r2SCAN+rVV10 gives rhombohedral Ba2AsI [#166] a theoretical energy gap of 1.39 eV.